DFT results

PtNiTe2 [R3m]
functional: LDA
remark: without LO-TO splitting
highest zone-center phonon: 241 cm⁻¹